When DyIr2Si2 (I4/mmm) is calculated with DFT (r2SCAN), the T_c (μ* = 0.10, no 4f moments) is 0.33 K and the T_c (μ* = 0.16, no 4f moments) is 0.00 K.

When Li₅AlO₄ (pentalithium aluminate) (Pmmn) is calculated with DFT (r2SCAN), the specific isochoric heat capacity c_v at T = 298 K is 1.36 J/g·K.

We ran DFT (r2SCAN) on SiO₂ (silicon dioxide) (Cm) and found that its P_s is 0.0 μC/cm2, its ferroelectric switching barrier (upper bound) is 0.0 meV per atom, its upper bound on the polar well depth is 0.0 meV per atom and its excess energy of the non-polar reference phase over the polar crystal is 0.0 meV per atom.

When As₂O₈ScY (I-4m2) (600 K) is calculated with DFT (r2SCAN), the a-axis κ_ph within one 100 nm crystallite is 2.9 W/(m K), the intragranular κ_lat along the b axis (grain size 100 nm) is 2.9 W/(m K) and the phonon thermal conductivity in the c direction inside one 100 nm grain is 3.7 W/(m K).

We ran r2SCAN+SOC on BDyPt₃ (P4mm) (remark: The undoped crystal's own electrons and holes change the coefficient by 10 μV/K or more up to 10²¹ per cm³ at 300 K, up to 10²¹ at 600 K and up to 10²¹ at 900 K, and the second set's often at heavier doping and lower temperature too. Those values, of which some even have their sign reversed, hang on the overlap, and on giving electrons and holes the same relaxation time. r2SCAN can close a real gap. In the DFT code and without spin-orbit coupling, HSE06 gives these bands no gap) and found that its intrinsic S at 300 K is -1 μV/K, its intrinsic S at 600 K is -1 μV/K and its intrinsic S at 900 K is 0 μV/K.

When conduction electrons in MgGeP₂ (magnesium germanium phosphide) (I-42d) is calculated with HSE06+SOC, the max. power factor/τ (T = 300 K) is 10 ×10¹⁰ W/(m K² s), the max. power factor/τ (T = 600 K) is 36 ×10¹⁰ W/(m K² s) and the max. power factor/τ (T = 900 K) is 71 ×10¹⁰ W/(m K² s).

When Pb₃(AsO₄)₂ (trilead diarsenate) (P2₁/c) is calculated with DFT (r2SCAN), the specific isochoric heat capacity c_v at T = 298 K is 0.285 J/g·K.

We ran DFT (r2SCAN) on Ca₇Cl₂H₁₂ (P-6) (600 K) and found that its a-axis κ_ph within one 100 nm crystallite is 2.4 W/(m K), its intragranular κ_lat along the b axis (grain size 100 nm) is 2.4 W/(m K) and its phonon thermal conductivity in the c direction inside one 100 nm grain is 3.6 W/(m K).

We ran HSE06+SOC on conduction electrons in beta-AgLi (Pm-3m) and found that its thermoelectric power (TEP) at 900 K with doping of 1e+18 per cubic centimetre is -8 μV/K, its thermoelectric power (TEP) at 900 K with doping of 1e+19 per cubic centimetre is -8 μV/K, its thermoelectric power (TEP) at 900 K with doping of 1e+20 per cubic centimetre is -8 μV/K and its thermoelectric power (TEP) at 900 K with doping of 1e+21 per cubic centimetre is -8 μV/K.

When Cu₂GaInS₄ (I-42m) is calculated with DFT (r2SCAN), the formation energy relative to the convex hull is 3 meV per atom, the cohesive energy E_c is 3.78 eV per atom and the crystal density is 4.60 g/cm³.

When conduction electrons in Al₅P₃Se₃ (Pmm2) is calculated with r2SCAN+SOC, the peak τ-scaled power factor σS²/τ at 300 K under the constraint abs(S) ≥ 100 μV K⁻¹ is 4.9 ×10¹⁰ W/(m K² s) and the peak τ-scaled power factor σS²/τ at 600 K under the constraint abs(S) ≥ 100 μV K⁻¹ is 19 ×10¹⁰ W/(m K² s).

We ran DFT (r2SCAN) on β-germanium(IV) nitride (P6₃/m) and found that its average linear CTE at 100 K is 0.0 ×10⁻⁶ K⁻¹, its average linear CTE at 200 K is 0.8 ×10⁻⁶ K⁻¹, its average linear CTE at 300 K is 1.7 ×10⁻⁶ K⁻¹, its average linear CTE at 400 K is 2.3 ×10⁻⁶ K⁻¹, its average linear CTE at 500 K is 2.8 ×10⁻⁶ K⁻¹ and its average linear CTE at 700 K is 3.3 ×10⁻⁶ K⁻¹.

We ran r2SCAN+U on BaFe₅O₁₅Sr₄ (P4/mmm) and found that its one-dimensional r.m.s. amplitude of vibration of barium atoms at 0 K is 0.032 Å, its one-dimensional r.m.s. amplitude of vibration of strontium atoms at 0 K is 0.039 Å, its one-dimensional r.m.s. amplitude of vibration of iron atoms at 0 K is 0.036 Å and its one-dimensional r.m.s. amplitude of vibration of oxygen atoms at 0 K is 0.061 Å.

When conduction electrons in LaScSe₆Y₂ (R3) is calculated with HSE06+SOC, the thermoelectric power (TEP) at 300 K with doping of 1e+18 per cubic centimetre is -667 μV/K, the thermoelectric power (TEP) at 300 K with doping of 1e+19 per cubic centimetre is -469 μV/K, the thermoelectric power (TEP) at 300 K with doping of 1e+20 per cubic centimetre is -275 μV/K and the thermoelectric power (TEP) at 300 K with doping of 1e+21 per cubic centimetre is -106 μV/K.

When GaZr₂ (I4/mcm) is calculated with DFT (r2SCAN), the a-axis plasma energy is 3.6 eV and the c-axis plasma frequency is 5.0 eV.

We ran DFT (r2SCAN) on CaCu2O3 (Pmmn) (at 600 K) and found that its phonon thermal conductivity is 3.9 W/(m K), its isotopically pure κ_ph is 3.9 W/(m K), its phonon thermal conductivity κ_ph in grains of size 100 nm is 3.1 W/(m K), its lattice contribution to the thermal diffusivity is 1.2 mm²/s, its isochoric heat capacity Cv is 3.22 MJ/(m³ K) and its heat-capacity-weighted anharmonic linewidth (% of frequency) is 5.6.